{"compound": "B2 RhAl", "space_group": "Pm-3m", "system": "(110) surface, 6.4 Å film", "method": "DFT-PBEsol", "remark": "doubtful: it includes the strain energy of another functional's geometry", "surface energy per unit area [J m-2]": 2.1}
{"compound": "InScYN3", "space_group": "I4mm", "system": "(1 1 0) face, 9.4 Å thick", "method": "revTPSS", "remark": "doubtful: it includes the strain energy of another functional's geometry", "surface energy per unit area [J m-2]": 1.0}
{"compound": "NiCuAl", "space_group": "Cm", "system": "(010) surface, 8.2 Å film", "method": "MACE-MPA-0 (machine-learned potential)", "surface energy per unit area [J m-2]": 1.7}
{"compound": "Fe6NbGe6", "space_group": "P6/mmm", "system": "(10-11) face, 11.5 Å thick", "method": "DFT-PBE", "surface energy per unit area [J m-2]": 1.4}
{"compound": "bcc elemental iron", "system": "(1 1 0) face, 11.8 Å thick", "measured": "Fe (Im-3m): mean surface energy = 2.1 J/m² (generally measured just below the melting point)", "method": "DFT-PBE", "remark": "doubtful: it includes the strain energy of another functional's geometry", "surface energy per unit area [J m-2]": 2.5}
{"compound": "CrB", "space_group": "Cmcm", "system": "(001) surface, 10.1 Å film", "method": "PET-OMat-S (machine-learned potential)", "surface energy per unit area [J m-2]": 3.9}
{"compound": "SnCdTe3", "space_group": "R3m", "system": "(11-20) face, 8.9 Å thick", "method": "DFT-PBE", "surface energy per unit area [J m-2]": 0.0}
{"compound": "Al3Cu2Ni2", "space_group": "C2/m", "system": "(0 0 1) face, 17.6 Å thick", "method": "MACE-MPA-0 (machine-learned potential)", "surface energy per unit area [J m-2]": 1.8}